DFT results

Formula; Case; Functional; Remark; C_Q(¹⁷O) [MHz]
a-InGaO (In:Ga = 3:1); "O atom (bonded to 3 In; to 4 In without the defect; 2.77 Å from the defect) at an O vacancy holding one H (charge +1; as H on metal; the missing O was bonded to 4 In; nearest metals In at 1.9 Å, In at 2.3 Å, In at 2.6 Å, In at 2.8 Å and In at 3.3 Å)"; LAK on r2SCAN geometries; "such values missed their lab check; a learned potential made the glass"; 4.03
a-InZnO (In:Zn = 2:1); O atom (bonded to 4 In at 2.21 to 2.40 Å), quenched sample no. 6, free of defects; LAK on r2SCAN geometries; "such values missed their lab check; a learned potential made the glass"; 2.13
a-GaZnO (Ga:Zn = 5:1); "O atom (bonded to 2 Ga and 1 Zn; 2.40 Å from the defect) at an O vacancy (charge +2; the missing O was bonded to 3 Ga; nearest metals Ga at 2.0 Å, Ga at 2.1 Å, Ga at 2.7 Å, Ga at 2.7 Å and Zn at 3.2 Å)"; HSE06 on r2SCAN geometries; "such values missed their lab check; a learned potential made the glass"; 6.19
amorphous In-Ga oxide (In:Ga = 1:1); O atom (bonded to 2 In and 1 Ga at 1.88 to 2.13 Å), defect-free, quenched sample 7; LAK on r2SCAN geometries; "such values missed their lab check; a learned potential made the glass"; 6.04